First-principles data

silicon nitride (Si3N4), recoil event initiated on the nitrogen sublattice, β-phase Si3N4, 46.9 eV primary knock-on atom from a site off the C_3 axes, 3-fold coordinated by Si, 182-atom simulation cell at 0 K, launched roughly 3° off the direction that compresses one of its bonds, 3° from head-on with a bonded neighbour, 90° to the c-axis, aimed to miss the Si atom 1.7 Å ahead by 0.1 Å, one run by PBEsol on r2SCAN geometries (remark: not checked against measurements) => stored energy of the relaxed damage 9.32 eV
an intermediate of the gas-phase reaction Al(CH3CH(CH3)O)(CH3)2 + Si(NH2)4 → Al(CH3)2(NH2) + Si(NH2)3(OCH(CH3)2), singlet, with both the old and the new bonds; second reactant: a molecular model of an amino group; surface modeled: silicon nitride by r2SCAN-D4//ωB97X-D3(BJ) (remark: not checked against measurements) => enthalpy relative to the separated reactants at 298 K -85.6 kJ/mol
cyclo[CH2CH2CH2CHCH](a) → cyclo[CH2CH2CHCHCH](a) + H(a) step on a RuAl(100) slab with Al termination by rev-vdW-DF2 => d(C–H) at the transition state for the bond being cleaved 1.84 Å, abs(ν_imag) at the TS, rigid slab 498 cm⁻¹, q_Bader(ads) at the TS -1.59 e, ZPE correction to E_a,fwd -0.15 eV
Zn(C2H5)F adsorbed on Rh(111) by optB88-vdW//rev-vdW-DF2 (remark: the same calculation in rev-vdW-DF2 missed its lab check; some starts fell apart, so it may be short-lived) => adsorption energy, with more negative values meaning stronger binding -1.37 eV, ΔE_f [Zn(s), CH4(g), HF(g), H2(g) reference] 0.31 eV
ionizing electron–molecule collision e + Co(OAc) → OAc + Co⁺ + 2e in the gas phase by ωB97M-V//ωB97X-D3(BJ) (remark: not checked against measurements) => thermochemical threshold at 0 K 11.35 eV
Si44N62H26 model of a-SiN:H with 20% hydrogen content, reaction Si-H + HF → Si-F + H2 of one molecule with one Si-H bond, mean value for 3 representative bonds by rev-vdW-DF2 on r2SCAN+rVV10 geometries (remark: barely checked against measurements; the glass is a bond-switching model; probably about 0.2 eV too low, to judge by coupled cluster on molecules) => E(TS) − E(free molecule) − E(empty glass) 1.24 eV, energy barrier relative to the most stable pre-reaction complex at the bond 1.63 eV
bixbyite indium oxide, Sc at the In position, charge +1, spin 1/2, on the In site with 6 O at a mean 2.19 Å, about C1 symmetry, nucleus: O with 1 Sc at 2.19 Å and 3 In at 2.21 to 2.52 Å, with the most spin by DFT-HSE06 => ¹⁷O isotropic hyperfine coupling constant -41.0 MHz, ¹⁷O anisotropic hfi parameter (A∥ − a)/2 -111 MHz, quadrupolar coupling constant χ of oxygen-17 -12.7 MHz, η_Q 0.09, net spin within the atom's Voronoi cell 0.734 electrons, s contribution to the site's PAW-sphere spin magnetisation 0.011 electrons
H + RhCl(PF3)2 → HCl + Rh(PF3)2 (abstraction, gas phase) by transition-state theory with Eckart tunneling on PW6B95-D3(BJ)//ωB97X-D3(BJ) (remark: not checked against measurements; in ωB97M-V at 300 °C it's limited by collisions, so only an upper bound; part of the path wasn't followed, so the barrier may be higher; overstated, as the saddle lies below the reactants) => log10(k_∞/cm³ molecule⁻¹ s⁻¹) at 100 °C -8.7, log10(k_∞/cm³ molecule⁻¹ s⁻¹) at 200 °C -8.6, log10(k_∞/cm³ molecule⁻¹ s⁻¹) at 300 °C -8.6, log10(k_∞/cm³ molecule⁻¹ s⁻¹) at 400 °C -8.5
CHCHC(O)CCHC* + O* → CCHC(O)CCHC* + OH* on Mo(110) by rev-vdW-DF2 => d(C–H) at the transition state for the bond being cleaved 1.59 Å, r(H···O) of the newly forming bond in the transition structure 1.23 Å, abs(ν_imag) at the TS, rigid slab 1524 cm⁻¹, q_Bader(ads) at the TS -3.82 e, ZPE correction to E_a,fwd -0.14 eV
reaction iPr-amd* → CH3CH(CH2)NC(CH3)NCH(CH3)CH3* + H* on Co/Si-terminated CoSi(100), iPr-amd: N,N'-diisopropylacetamidinate by r2SCAN+rVV10//rev-vdW-DF2 (remark: the same calculation in rev-vdW-DF2 missed its lab check; the slab's lower magnetic state isn't used) => forward activation barrier from the adsorbed reactant 0.54 eV
amorphous oxide with a metal composition of In:Ga:Zn = 2:1:3, O atom (neighbours Zn at 1.89 Å (which has 5 O), Ga at 1.92 Å (4 O), Zn at 1.97 Å (4 O), In at 2.45 Å (6 O); 3.93 Å from the defect) at an O vacancy (charge +2; the missing O was bonded to 2 In, 1 Ga and 1 Zn; nearest metals In at 2.2 Å, Ga at 2.3 Å, In at 2.3 Å, Zn at 2.9 Å and Zn at 3.4 Å) by LAK on r2SCAN geometries (remark: such values missed their lab check; a learned potential made the glass; includes a lasting rearrangement of the glass) => C_Q(¹⁷O) -1.73 MHz, asymmetry parameter η of the electric field gradient tensor 0.56
cleavage of the Se(NH2)–NH2 bond in gas-phase Se(NH2)2 by B2GP-PLYP-D3(BJ)//ωB97X-D3(BJ) (remark: not checked against measurements) => BDE(0 K) 2.24 eV